Relaxed structures from a DFT study of an adlayer of Me-amd on Al/Cu-terminated η2-CuAl(001) (axes b < c < a)

They can include metastable forms and reference structures, such as a clean host or a free molecule. Learned potentials proposed many of the starting structures, and made any amorphous part.

A slab (Al72C24Cu66H54N12), relaxed in rev-vdW-DF2 with the first 96 atoms held:
228
Lattice="12.7364 0 0 -3.9308 11.6078 0 0 0 30" pbc="T T F"
Al 2.988 1.012 6
Al 9.356 1.012 6
Cu 0.957 2.48 6.026
Cu 7.325 2.48 6.026
Al 1.677 4.881 6
Al 8.045 4.881 6
Cu -0.354 6.35 6.026
Cu 6.015 6.35 6.026
Al 0.367 8.75 6
Al 6.735 8.75 6
Cu -1.664 10.219 6.026
Cu 4.704 10.219 6.026
Al 0.236 0.08 6.053
Al 6.604 0.08 6.053
Al -1.074 3.949 6.053
Al 5.294 3.949 6.053
Al -2.385 7.819 6.053
Al 3.984 7.819 6.053
Cu 3.058 3.192 7.314
Cu 9.426 3.192 7.314
Cu 1.748 7.061 7.314
Cu 8.116 7.061 7.314
Cu 0.438 10.931 7.314
Cu 6.806 10.931 7.314
Cu 5.284 1.789 7.399
Cu 11.652 1.789 7.399
Cu 3.973 5.659 7.399
Cu 10.341 5.659 7.399
Cu 2.663 9.528 7.399
Cu 9.031 9.528 7.399
Al 0.909 2.464 8.638
Al 7.277 2.464 8.638
Al -0.401 6.334 8.638
Al 5.967 6.334 8.638
Al -1.711 10.203 8.638
Al 4.657 10.203 8.638
Al 3.487 1.181 8.86
Al 9.855 1.181 8.86
Al 2.177 5.05 8.86
Al 8.545 5.05 8.86
Al 0.866 8.919 8.86
Al 7.235 8.919 8.86
Al 4.754 3.767 9.083
Al 11.123 3.767 9.083
Al 3.444 7.636 9.083
Al 9.812 7.636 9.083
Al 2.134 11.505 9.083
Al 8.502 11.505 9.083
Cu 1.69 0.572 10.321
Cu 8.059 0.572 10.321
Cu 0.38 4.442 10.321
Cu 6.748 4.442 10.321
Cu -0.93 8.311 10.321
Cu 5.438 8.311 10.321
Cu 2.605 3.039 10.406
Cu 8.974 3.039 10.406
Cu 1.295 6.908 10.406
Cu 7.663 6.908 10.406
Cu -0.015 10.777 10.406
Cu 6.353 10.777 10.406
Al 3.986 1.35 11.72
Al 10.354 1.35 11.72
Al 0.37 2.282 11.668
Al 6.738 2.282 11.668
Cu 4.707 3.75 11.694
Cu 11.075 3.75 11.694
Al 2.676 5.219 11.72
Al 9.044 5.219 11.72
Al -0.941 6.151 11.668
Al 5.427 6.151 11.668
Cu 3.397 7.62 11.694
Cu 9.765 7.62 11.694
Al 1.366 9.088 11.72
Al 7.734 9.088 11.72
Al -2.251 10.02 11.668
Al 4.117 10.02 11.668
Cu 2.086 11.489 11.694
Cu 8.455 11.489 11.694
Cu 1.75 0.593 12.982
Cu 8.119 0.593 12.982
Cu 0.44 4.462 12.982
Cu 6.808 4.462 12.982
Cu -0.87 8.331 12.982
Cu 5.498 8.331 12.982
Cu 2.666 3.059 13.067
Cu 9.034 3.059 13.067
Cu 1.355 6.928 13.067
Cu 7.723 6.928 13.067
Cu 0.045 10.798 13.067
Cu 6.413 10.798 13.067
Al 4.659 3.734 14.305
Al 11.028 3.734 14.305
Al 3.349 7.604 14.305
Al 9.717 7.604 14.305
Al 2.039 11.473 14.305
Al 8.407 11.473 14.305
Al 0.936 2.456 14.64
Al 7.304 2.456 14.64
Al -0.439 6.308 14.558
Al 5.93 6.308 14.558
Al -1.747 10.187 14.563
Al 4.621 10.187 14.563
Al 3.46 1.153 14.721
Al 9.829 1.153 14.721
Al 2.157 5.045 14.729
Al 8.525 5.045 14.729
Al 0.856 8.913 14.667
Al 7.225 8.913 14.667
Cu 2.813 9.614 16.042
Cu 9.181 9.614 16.042
Cu 1.245 0.403 16.134
Cu 7.613 0.403 16.134
Cu 5.405 1.878 16.057
Cu 11.773 1.878 16.057
Cu -0.004 4.282 16.099
Cu 6.364 4.282 16.099
Cu 4.14 5.725 16.082
Cu 10.508 5.725 16.082
Cu -1.347 8.13 16.087
Cu 5.021 8.13 16.087
Cu 0.74 8.858 17.102
Cu 7.108 8.858 17.102
Cu 3.242 1.405 17.189
Cu 9.611 1.406 17.189
Cu 2.136 4.726 17.206
Cu 8.504 4.726 17.206
Al 1.373 11.364 17.343
Al 7.741 11.364 17.343
Al 0.102 6.385 17.401
Al 6.471 6.385 17.401
Al 2.901 7.494 17.427
Al 9.269 7.494 17.427
Al -1.404 10.261 17.437
Al 4.964 10.261 17.437
Al 0.969 2.389 17.642
Al 7.337 2.389 17.642
Al 4.399 3.737 17.582
Al 10.767 3.737 17.582
N -0.231 6.151 19.323
N 6.138 6.151 19.323
N 3.44 7.806 19.328
N 9.808 7.806 19.328
N -1.95 9.965 19.326
N 4.419 9.965 19.326
N 1.666 11.529 19.281
N 8.034 11.53 19.281
H 0.358 9.905 19.434
H 6.727 9.905 19.434
H 2.57 0.355 19.481
H 8.94 0.355 19.48
N 0.421 1.921 19.508
N 6.789 1.921 19.508
N 4.913 4.158 19.469
N 11.281 4.158 19.469
H 1.019 7.804 19.461
H 7.386 7.805 19.46
H 2.434 5.981 19.564
H 8.801 5.981 19.563
H 2.029 9.528 19.722
H 8.397 9.528 19.723
H 3.708 2.488 19.771
H 10.076 2.488 19.771
H 1.569 3.616 19.872
H 7.937 3.616 19.872
C 1.267 10.282 19.914
C 7.635 10.283 19.914
C -0.25 0.886 20.036
C 6.119 0.885 20.036
C -0.785 5.17 20.038
C 5.583 5.169 20.038
C 0.202 7.347 20.026
C 6.57 7.347 20.026
H -0.6 8.086 20.041
H 5.768 8.086 20.041
C -2.418 8.877 19.964
C 3.95 8.877 19.964
C 3.018 6.688 20.175
C 9.386 6.688 20.175
C -1.603 11.123 20.153
C 4.766 11.123 20.153
C 1.107 2.795 20.442
C 7.475 2.795 20.442
C 4.192 3.274 20.371
C 10.56 3.274 20.371
H 3.868 6.135 20.567
H 10.235 6.134 20.567
H -0.734 10.952 20.8
H 5.635 10.952 20.801
H -2.424 11.425 20.8
H 3.945 11.426 20.799
H 3.407 3.823 20.919
H 9.775 3.824 20.919
H 1.906 2.256 20.983
H 8.274 2.256 20.983
H 2.408 7.002 21.03
H 8.776 7.002 21.03
H 1.096 10.34 20.997
H 7.464 10.34 20.997
H 4.83 2.784 21.111
H 11.198 2.784 21.111
H 0.534 7.183 21.056
H 6.902 7.182 21.056
H 0.448 3.239 21.193
H 6.816 3.238 21.193
C -2.398 8.871 21.487
C 3.97 8.871 21.487
C 5.922 0.781 21.553
C 12.29 0.781 21.553
C -0.637 5.247 21.561
C 5.732 5.246 21.561
H 4.849 0.687 21.779
H 11.217 0.688 21.779
H 0.429 5.288 21.83
H 6.798 5.287 21.83
H -2.185 7.874 21.883
H 4.184 7.874 21.883
H 2.987 9.173 21.889
H 9.357 9.174 21.889
H -1.644 9.555 21.888
H 4.723 9.557 21.888
H -1.097 6.155 21.971
H 5.272 6.155 21.971
H -3.886 11.504 21.979
H 2.483 11.503 21.979
H -0.06 1.645 22.097
H 6.309 1.645 22.097
H -1.087 4.399 22.081
H 5.281 4.399 22.081

A slab (Al72C24Cu66H54N12), relaxed in rev-vdW-DF2 with the first 96 atoms held:
228
Lattice="12.7364 0 0 -3.9308 11.6078 0 0 0 30" pbc="T T F"
Al 2.988 1.012 6
Al 9.356 1.012 6
Cu 0.957 2.48 6.026
Cu 7.325 2.48 6.026
Al 1.677 4.881 6
Al 8.045 4.881 6
Cu -0.354 6.35 6.026
Cu 6.015 6.35 6.026
Al 0.367 8.75 6
Al 6.735 8.75 6
Cu -1.664 10.219 6.026
Cu 4.704 10.219 6.026
Al 0.236 0.08 6.053
Al 6.604 0.08 6.053
Al -1.074 3.949 6.053
Al 5.294 3.949 6.053
Al -2.385 7.819 6.053
Al 3.984 7.819 6.053
Cu 3.058 3.192 7.314
Cu 9.426 3.192 7.314
Cu 1.748 7.061 7.314
Cu 8.116 7.061 7.314
Cu 0.438 10.931 7.314
Cu 6.806 10.931 7.314
Cu 5.284 1.789 7.399
Cu 11.652 1.789 7.399
Cu 3.973 5.659 7.399
Cu 10.341 5.659 7.399
Cu 2.663 9.528 7.399
Cu 9.031 9.528 7.399
Al 0.909 2.464 8.638
Al 7.277 2.464 8.638
Al -0.401 6.334 8.638
Al 5.967 6.334 8.638
Al -1.711 10.203 8.638
Al 4.657 10.203 8.638
Al 3.487 1.181 8.86
Al 9.855 1.181 8.86
Al 2.177 5.05 8.86
Al 8.545 5.05 8.86
Al 0.866 8.919 8.86
Al 7.235 8.919 8.86
Al 4.754 3.767 9.083
Al 11.123 3.767 9.083
Al 3.444 7.636 9.083
Al 9.812 7.636 9.083
Al 2.134 11.505 9.083
Al 8.502 11.505 9.083
Cu 1.69 0.572 10.321
Cu 8.059 0.572 10.321
Cu 0.38 4.442 10.321
Cu 6.748 4.442 10.321
Cu -0.93 8.311 10.321
Cu 5.438 8.311 10.321
Cu 2.605 3.039 10.406
Cu 8.974 3.039 10.406
Cu 1.295 6.908 10.406
Cu 7.663 6.908 10.406
Cu -0.015 10.777 10.406
Cu 6.353 10.777 10.406
Al 3.986 1.35 11.72
Al 10.354 1.35 11.72
Al 0.37 2.282 11.668
Al 6.738 2.282 11.668
Cu 4.707 3.75 11.694
Cu 11.075 3.75 11.694
Al 2.676 5.219 11.72
Al 9.044 5.219 11.72
Al -0.941 6.151 11.668
Al 5.427 6.151 11.668
Cu 3.397 7.62 11.694
Cu 9.765 7.62 11.694
Al 1.366 9.088 11.72
Al 7.734 9.088 11.72
Al -2.251 10.02 11.668
Al 4.117 10.02 11.668
Cu 2.086 11.489 11.694
Cu 8.455 11.489 11.694
Cu 1.75 0.593 12.982
Cu 8.119 0.593 12.982
Cu 0.44 4.462 12.982
Cu 6.808 4.462 12.982
Cu -0.87 8.331 12.982
Cu 5.498 8.331 12.982
Cu 2.666 3.059 13.067
Cu 9.034 3.059 13.067
Cu 1.355 6.928 13.067
Cu 7.723 6.928 13.067
Cu 0.045 10.798 13.067
Cu 6.413 10.798 13.067
Al 4.659 3.734 14.305
Al 11.028 3.734 14.305
Al 3.349 7.604 14.305
Al 9.717 7.604 14.305
Al 2.039 11.473 14.305
Al 8.407 11.473 14.305
Al -0.53 6.272 14.428
Al 9.844 1.178 14.634
Al 0.954 2.443 14.625
Al 7.244 2.423 14.638
Al 5.945 6.29 14.582
Al -1.75 10.203 14.556
Al 4.588 10.233 14.573
Al 8.537 5.022 14.67
Al 2.146 5.066 14.728
Al 7.221 8.92 14.664
Al 3.497 1.164 14.77
Al 0.815 8.88 14.803
Cu 11.81 1.813 16
Cu 10.531 5.735 16.04
Cu 5.038 8.157 16.04
Cu 9.19 9.599 16.037
Cu 2.77 9.654 16.046
Cu 1.276 0.397 16.143
Cu -0.057 4.221 16.122
Cu 6.366 4.274 16.148
Cu 4.126 5.726 16.119
Cu -1.341 8.134 16.091
Cu 7.511 0.448 16.274
Cu 5.47 1.868 16.295
Al 0.533 6.471 16.845
Cu 9.696 1.074 17.038
Cu 8.429 5.167 17.093
Cu 7.11 8.879 17.106
Al 10.407 3.499 17.218
Cu 2.157 4.589 17.198
Cu 3.268 1.354 17.262
Cu 0.733 8.846 17.339
Al 6.327 6.438 17.439
Al 5.011 10.26 17.371
Al 7.854 11.332 17.386
Al 9.241 7.528 17.455
Al 3.048 7.627 17.471
Al -1.49 10.239 17.494
Al 0.986 2.373 17.637
Al 7.883 2.733 17.625
Al 1.281 11.24 17.555
Al 4.428 3.735 17.686
H -1.351 5.675 18.877
H -0.148 4.416 18.973
N 10.599 3.782 19.13
N 4.405 10.132 19.212
N 11.958 0.056 19.317
N 0.653 8.739 19.344
H 9.322 0.376 19.418
C -1.098 4.743 19.408
N 5.999 6.251 19.359
N 9.661 7.821 19.373
N 3.482 7.984 19.358
H 6.118 8.316 19.362
N -2.13 9.979 19.371
H 2.382 0.374 19.501
H 7.577 0.442 19.53
N 0.381 2.093 19.505
H 0.658 6.652 19.501
H -0.919 7.418 19.537
H 7.688 9.626 19.453
N 1.306 10.933 19.529
N 8.456 2.999 19.623
N 4.899 4.188 19.585
H 9.012 5.849 19.579
H 2.79 6.026 19.611
H 5.426 1.352 19.703
C 4.516 11.448 19.823
H 1.654 3.683 19.923
C 0.109 7.524 19.89
C 3.911 9.118 19.93
C -0.376 1.115 20.023
H 3.576 2.644 20.008
C 9.639 3.505 20.012
C 6.344 7.488 20.047
C -2.611 8.911 20.013
C 5.556 5.241 20.105
C 0.942 9.765 20.108
C 7.586 10.51 20.096
C 9.431 6.647 20.211
C 3.071 6.89 20.235
C -1.797 11.148 20.179
H 6.543 2.602 20.278
H 7.404 7.576 20.288
C 5.29 0.495 20.371
H 6.537 10.563 20.418
C 1.044 2.956 20.477
H -0.943 4.975 20.47
C 4.157 3.393 20.558
C 7.531 2.731 20.707
H 10.364 6.294 20.667
H -0.934 10.977 20.827
H -2.628 11.464 20.815
H 4.355 0.67 20.931
H 3.873 6.569 20.901
H 2.211 7.151 20.864
H 4.59 11.435 20.92
H 8.735 6.815 21.048
H 0.112 7.462 20.993
H 5.77 7.627 20.97
H 8.201 10.365 20.993
H 6.115 0.487 21.104
H 1.709 2.374 21.14
H 0.357 3.531 21.118
H 3.457 4.019 21.14
H 7.788 1.825 21.287
H 4.794 2.855 21.282
H 7.474 3.559 21.422
C 3.958 9.255 21.445
C 11.976 1.165 21.491
C 9.855 3.753 21.496
C -2.642 8.868 21.532
H 10.974 0.737 21.632
C 5.798 5.315 21.61
C 0.839 9.65 21.626
H 10.885 4.036 21.724
H 6.796 5.732 21.802
H 4.986 9.495 21.758
H 3.32 10.071 21.798
H 11.973 2.185 21.876
H 9.197 4.551 21.876
H -1.97 8.075 21.898
H 9.089 8.615 21.898
H 3.651 8.345 21.966
H 1.401 8.782 21.99
H -0.198 9.505 21.953
H -2.344 9.81 21.996
H -0.066 0.586 22.125
H 9.619 2.847 22.07
H 5.734 4.335 22.089
H 5.078 5.963 22.134
H 1.225 10.536 22.141

A slab (Al72C24Cu66H54N12), relaxed in rev-vdW-DF2 with the first 96 atoms held:
228
Lattice="12.7364 0 0 -3.9308 11.6078 0 0 0 30" pbc="T T F"
Al 2.988 1.012 6
Al 9.356 1.012 6
Cu 0.957 2.48 6.026
Cu 7.325 2.48 6.026
Al 1.677 4.881 6
Al 8.045 4.881 6
Cu -0.354 6.35 6.026
Cu 6.015 6.35 6.026
Al 0.367 8.75 6
Al 6.735 8.75 6
Cu -1.664 10.219 6.026
Cu 4.704 10.219 6.026
Al 0.236 0.08 6.053
Al 6.604 0.08 6.053
Al -1.074 3.949 6.053
Al 5.294 3.949 6.053
Al -2.385 7.819 6.053
Al 3.984 7.819 6.053
Cu 3.058 3.192 7.314
Cu 9.426 3.192 7.314
Cu 1.748 7.061 7.314
Cu 8.116 7.061 7.314
Cu 0.438 10.931 7.314
Cu 6.806 10.931 7.314
Cu 5.284 1.789 7.399
Cu 11.652 1.789 7.399
Cu 3.973 5.659 7.399
Cu 10.341 5.659 7.399
Cu 2.663 9.528 7.399
Cu 9.031 9.528 7.399
Al 0.909 2.464 8.638
Al 7.277 2.464 8.638
Al -0.401 6.334 8.638
Al 5.967 6.334 8.638
Al -1.711 10.203 8.638
Al 4.657 10.203 8.638
Al 3.487 1.181 8.86
Al 9.855 1.181 8.86
Al 2.177 5.05 8.86
Al 8.545 5.05 8.86
Al 0.866 8.919 8.86
Al 7.235 8.919 8.86
Al 4.754 3.767 9.083
Al 11.123 3.767 9.083
Al 3.444 7.636 9.083
Al 9.812 7.636 9.083
Al 2.134 11.505 9.083
Al 8.502 11.505 9.083
Cu 1.69 0.572 10.321
Cu 8.059 0.572 10.321
Cu 0.38 4.442 10.321
Cu 6.748 4.442 10.321
Cu -0.93 8.311 10.321
Cu 5.438 8.311 10.321
Cu 2.605 3.039 10.406
Cu 8.974 3.039 10.406
Cu 1.295 6.908 10.406
Cu 7.663 6.908 10.406
Cu -0.015 10.777 10.406
Cu 6.353 10.777 10.406
Al 3.986 1.35 11.72
Al 10.354 1.35 11.72
Al 0.37 2.282 11.668
Al 6.738 2.282 11.668
Cu 4.707 3.75 11.694
Cu 11.075 3.75 11.694
Al 2.676 5.219 11.72
Al 9.044 5.219 11.72
Al -0.941 6.151 11.668
Al 5.427 6.151 11.668
Cu 3.397 7.62 11.694
Cu 9.765 7.62 11.694
Al 1.366 9.088 11.72
Al 7.734 9.088 11.72
Al -2.251 10.02 11.668
Al 4.117 10.02 11.668
Cu 2.086 11.489 11.694
Cu 8.455 11.489 11.694
Cu 1.75 0.593 12.982
Cu 8.119 0.593 12.982
Cu 0.44 4.462 12.982
Cu 6.808 4.462 12.982
Cu -0.87 8.331 12.982
Cu 5.498 8.331 12.982
Cu 2.666 3.059 13.067
Cu 9.034 3.059 13.067
Cu 1.355 6.928 13.067
Cu 7.723 6.928 13.067
Cu 0.045 10.798 13.067
Cu 6.413 10.798 13.067
Al 4.659 3.734 14.305
Al 11.028 3.734 14.305
Al 3.349 7.604 14.305
Al 9.717 7.604 14.305
Al 2.039 11.473 14.305
Al 8.407 11.473 14.305
Al 0.907 2.437 14.611
Al 7.259 2.485 14.61
Al -0.404 6.306 14.61
Al 5.949 6.355 14.61
Al -1.714 10.175 14.61
Al 4.638 10.224 14.609
Al 3.469 1.149 14.705
Al 9.823 1.192 14.704
Al 2.159 5.018 14.705
Al 8.513 5.061 14.704
Al 0.849 8.887 14.705
Al 7.203 8.93 14.704
Cu 11.836 1.731 16.043
Cu 5.394 1.947 16.043
Cu 10.525 5.6 16.043
Cu 4.084 5.816 16.044
Cu 9.215 9.469 16.043
Cu 2.774 9.685 16.044
Cu 1.255 0.378 16.146
Cu 7.597 0.461 16.145
Cu -0.054 4.248 16.146
Cu 6.286 4.33 16.145
Cu -1.365 8.117 16.146
Cu 4.976 8.199 16.145
Cu 9.774 0.93 17.154
Cu 3.269 1.329 17.155
Cu 8.463 4.798 17.154
Cu 1.96 5.199 17.155
Cu 7.154 8.666 17.155
Cu 0.65 9.067 17.155
Al 10.605 3.346 17.435
Al 4.089 3.784 17.434
Al 9.296 7.214 17.436
Al 2.781 7.655 17.436
Al 7.985 11.083 17.436
Al 1.469 11.523 17.433
Al 7.546 2.512 17.55
Al -0.158 6.457 17.549
Al -1.467 10.326 17.549
Al 4.929 10.251 17.549
Al 1.151 2.587 17.55
Al 6.236 6.38 17.55
N 5.59 0.503 19.339
N 11.113 2.993 19.34
N 4.278 4.372 19.339
N 9.805 6.858 19.342
N 2.972 8.247 19.341
N 8.496 10.727 19.341
N 0.551 2.131 19.398
N 6.792 2.509 19.397
N -0.756 6 19.396
N 5.482 6.377 19.398
N -2.066 9.868 19.396
N 4.177 10.251 19.396
H 8.848 0.576 19.523
H 2.311 1.041 19.528
H 7.53 4.443 19.528
H 1.01 4.918 19.525
H 6.221 8.311 19.529
H -0.303 8.78 19.524
H 10.707 0.213 19.621
H 3.574 2.457 19.616
H 9.391 4.086 19.618
H 2.269 6.332 19.621
H 8.083 7.949 19.622
H 0.957 10.196 19.616
C 6.037 1.576 19.99
C -0.615 2.413 19.992
C 4.727 5.445 19.991
C -1.921 6.279 19.991
C 3.422 9.32 19.991
C -3.231 10.148 19.991
C 9.94 3.292 20.133
C 3.528 3.421 20.132
C 8.633 7.156 20.137
C 2.223 7.297 20.136
C 7.325 11.028 20.137
C 0.909 11.16 20.132
C 1.514 1.389 20.201
H 9.274 2.417 20.199
H 2.468 3.711 20.198
C 7.107 3.682 20.2
C 0.211 5.261 20.198
H 7.968 6.281 20.205
C 5.798 7.55 20.201
H 1.163 7.586 20.203
C -1.101 9.127 20.198
H 6.659 10.154 20.206
H -0.151 11.449 20.197
C 4.493 11.426 20.196
H 7.532 0.252 20.635
H 1.067 0.506 20.643
H 6.216 4.114 20.642
H -0.231 4.374 20.638
H 4.907 7.982 20.643
H -1.546 8.241 20.638
H 1.952 1.981 21.021
H 7.814 3.478 21.021
H 0.646 5.853 21.019
H 6.505 7.345 21.022
H -0.663 9.717 21.019
H 5.197 11.223 21.019
H 3.911 3.284 21.149
H 1.291 11.024 21.149
H 10.161 3.632 21.151
H 2.607 7.161 21.153
H 8.856 7.498 21.154
H 7.549 11.37 21.153
C 5.745 1.68 21.487
C 11.953 2.154 21.488
C 4.434 5.548 21.487
C 10.65 6.019 21.488
C 3.131 9.427 21.487
C 9.339 9.887 21.488
H 4.715 1.393 21.723
H 10.962 1.752 21.725
H 3.403 5.264 21.723
H 9.657 5.622 21.727
H 2.102 9.138 21.726
H 8.347 9.49 21.726
H -0.034 1.47 21.887
H 5.921 2.68 21.885
H -1.34 5.329 21.883
H 4.612 6.548 21.886
H -2.65 9.199 21.884
H 3.304 10.428 21.882
H 6.405 0.998 22.051
H -0.677 3.097 22.052
H 5.092 4.865 22.052
H -1.973 6.96 22.052
H 3.794 8.749 22.052
H -3.285 10.829 22.052

A slab (Al72C24Cu66H54N12), relaxed in rev-vdW-DF2 with the first 96 atoms held:
228
Lattice="12.7364 0 0 -3.9308 11.6078 0 0 0 30" pbc="T T F"
Al 2.988 1.012 6
Al 9.356 1.012 6
Cu 0.957 2.48 6.026
Cu 7.325 2.48 6.026
Al 1.677 4.881 6
Al 8.045 4.881 6
Cu -0.354 6.35 6.026
Cu 6.015 6.35 6.026
Al 0.367 8.75 6
Al 6.735 8.75 6
Cu -1.664 10.219 6.026
Cu 4.704 10.219 6.026
Al 0.236 0.08 6.053
Al 6.604 0.08 6.053
Al -1.074 3.949 6.053
Al 5.294 3.949 6.053
Al -2.385 7.819 6.053
Al 3.984 7.819 6.053
Cu 3.058 3.192 7.314
Cu 9.426 3.192 7.314
Cu 1.748 7.061 7.314
Cu 8.116 7.061 7.314
Cu 0.438 10.931 7.314
Cu 6.806 10.931 7.314
Cu 5.284 1.789 7.399
Cu 11.652 1.789 7.399
Cu 3.973 5.659 7.399
Cu 10.341 5.659 7.399
Cu 2.663 9.528 7.399
Cu 9.031 9.528 7.399
Al 0.909 2.464 8.638
Al 7.277 2.464 8.638
Al -0.401 6.334 8.638
Al 5.967 6.334 8.638
Al -1.711 10.203 8.638
Al 4.657 10.203 8.638
Al 3.487 1.181 8.86
Al 9.855 1.181 8.86
Al 2.177 5.05 8.86
Al 8.545 5.05 8.86
Al 0.866 8.919 8.86
Al 7.235 8.919 8.86
Al 4.754 3.767 9.083
Al 11.123 3.767 9.083
Al 3.444 7.636 9.083
Al 9.812 7.636 9.083
Al 2.134 11.505 9.083
Al 8.502 11.505 9.083
Cu 1.69 0.572 10.321
Cu 8.059 0.572 10.321
Cu 0.38 4.442 10.321
Cu 6.748 4.442 10.321
Cu -0.93 8.311 10.321
Cu 5.438 8.311 10.321
Cu 2.605 3.039 10.406
Cu 8.974 3.039 10.406
Cu 1.295 6.908 10.406
Cu 7.663 6.908 10.406
Cu -0.015 10.777 10.406
Cu 6.353 10.777 10.406
Al 3.986 1.35 11.72
Al 10.354 1.35 11.72
Al 0.37 2.282 11.668
Al 6.738 2.282 11.668
Cu 4.707 3.75 11.694
Cu 11.075 3.75 11.694
Al 2.676 5.219 11.72
Al 9.044 5.219 11.72
Al -0.941 6.151 11.668
Al 5.427 6.151 11.668
Cu 3.397 7.62 11.694
Cu 9.765 7.62 11.694
Al 1.366 9.088 11.72
Al 7.734 9.088 11.72
Al -2.251 10.02 11.668
Al 4.117 10.02 11.668
Cu 2.086 11.489 11.694
Cu 8.455 11.489 11.694
Cu 1.75 0.593 12.982
Cu 8.119 0.593 12.982
Cu 0.44 4.462 12.982
Cu 6.808 4.462 12.982
Cu -0.87 8.331 12.982
Cu 5.498 8.331 12.982
Cu 2.666 3.059 13.067
Cu 9.034 3.059 13.067
Cu 1.355 6.928 13.067
Cu 7.723 6.928 13.067
Cu 0.045 10.798 13.067
Cu 6.413 10.798 13.067
Al 4.659 3.734 14.305
Al 11.028 3.734 14.305
Al 3.349 7.604 14.305
Al 9.717 7.604 14.305
Al 2.039 11.473 14.305
Al 8.407 11.473 14.305
Al 0.907 2.437 14.606
Al 7.263 2.483 14.611
Al -0.412 6.307 14.597
Al 5.948 6.365 14.613
Al -1.711 10.177 14.611
Al 4.632 10.215 14.609
Al 3.466 1.15 14.705
Al 9.825 1.189 14.697
Al 2.161 5.019 14.71
Al 8.513 5.059 14.703
Al 0.854 8.888 14.702
Al 7.198 8.933 14.71
Cu 11.833 1.743 16.041
Cu 5.389 1.942 16.04
Cu 10.526 5.597 16.037
Cu 4.092 5.821 16.039
Cu 9.216 9.47 16.039
Cu 1.249 0.38 16.141
Cu 7.593 0.46 16.143
Cu -0.034 4.257 16.139
Cu 6.291 4.326 16.131
Cu -1.371 8.119 16.14
Cu 2.778 9.677 16.061
Cu 4.964 8.202 16.187
Cu 9.758 0.986 17.145
Cu 0.637 9.079 17.146
Cu 3.259 1.324 17.157
Cu 8.462 4.789 17.155
Cu 1.986 5.229 17.162
Cu 7.174 8.648 17.16
Al 10.62 3.373 17.437
Al 4.088 3.773 17.409
Al 7.963 11.091 17.407
Al 1.465 11.516 17.428
Al 6.256 6.367 17.539
Al -0.128 6.472 17.496
Al 9.32 7.196 17.463
Al 2.776 7.692 17.543
Al 4.97 10.284 17.538
Al 7.509 2.514 17.56
Al 1.134 2.58 17.555
Al -1.485 10.325 17.553
N 5.585 0.459 19.338
N 4.255 4.371 19.307
N -0.649 6 19.345
N 8.472 10.757 19.309
N 0.518 2.139 19.405
N 6.739 2.493 19.409
N 11.097 3.049 19.354
N 5.481 6.364 19.369
N 9.883 6.79 19.355
N -2.107 9.866 19.392
N 4.295 10.312 19.404
H 8.755 0.708 19.486
H 2.267 1.028 19.543
H 1.3 5.283 19.501
H 6.329 8.254 19.537
N 2.921 8.399 19.452
H -0.379 8.733 19.546
H 0.869 10.178 19.546
H 10.686 0.252 19.553
H 3.576 2.448 19.599
H 9.36 4.132 19.617
H 7.45 4.436 19.562
H 1.167 7.359 19.643
H 8.153 7.852 19.686
C 4.686 5.457 19.948
C 6.007 1.54 19.996
C -0.638 2.458 20.006
C -1.807 6.234 19.971
C -3.273 10.165 19.973
C 9.903 3.33 20.128
C 3.518 3.417 20.108
C 0.391 5.336 20.123
C 3.569 9.398 20.056
C 0.903 11.109 20.12
C 7.311 11.091 20.099
C 1.477 1.397 20.214
H 9.242 2.452 20.156
H 2.454 3.691 20.173
C 7.044 3.66 20.226
C 8.736 7.079 20.193
C 5.848 7.509 20.189
C -1.165 9.117 20.209
H 6.647 10.219 20.215
C 4.529 11.52 20.186
H 8.087 6.196 20.31
C 1.946 7.742 20.303
H -0.135 11.445 20.274
H 0.118 4.313 20.373
H 4.974 7.984 20.619
H 7.549 0.226 20.686
H 1.022 0.527 20.676
H 6.151 4.072 20.688
H -1.638 8.258 20.673
H 2.366 6.907 20.873
H 1.93 1.995 21.021
H 7.764 3.452 21.035
H 6.523 7.248 21.022
H 1.453 8.431 21.007
H -0.711 9.714 21.015
H 5.296 11.425 20.969
H 3.909 3.295 21.125
H 0.634 5.864 21.058
H 1.338 10.89 21.104
H 7.547 11.48 21.096
H 10.094 3.646 21.158
H 8.995 7.449 21.192
C 4.328 5.607 21.423
C 5.702 1.623 21.49
C 11.941 2.232 21.508
C -1.896 5.946 21.466
C 9.261 9.904 21.465
H 3.309 5.261 21.634
C 3.552 9.481 21.586
H 4.666 1.336 21.707
H 8.275 9.47 21.668
H 10.953 1.83 21.762
H -1.23 5.135 21.764
H 9.827 5.685 21.785
H 4.421 6.634 21.778
H -0.039 1.563 21.92
H 5.878 2.614 21.909
H -2.717 9.247 21.892
H 4.535 9.817 21.942
H 6.349 0.925 22.048
H -0.691 3.191 22.043
H 5.007 4.998 22.046
H -1.584 6.835 22.043
H 3.342 8.508 22.043
H 2.813 10.188 21.985
H -3.424 10.85 22.03
